Calculated properties

crystal & system & theory & rise of the SiF (at 8.55 fs) [Å] & rise of the SiF (at 17.49 fs) [Å] & rise of the SiF (at 27.99 fs) [Å] & rise of the SiF (at 41.49 fs) [Å] & rise of the SiF (at 56.49 fs) [Å] & rise of the SiF (at 75.99 fs) [Å] \\
\hline
H-terminated Si(110) (initially one H per surface Si) with 4.8 H atoms per nm² replaced by F & recoil ejection of SiF from the surface, SiF with 3 Si-Si bonds to the surface given 9.502 eV of translational energy straight out along the normal, its Si starting 1.29 Å under the highest atom, single run in a 1.25 nm² cell at 0 K & r2SCAN molecular dynamics & 0.52 & 1.02 & 1.53 & 2.05 & 2.52 & 3.01 \\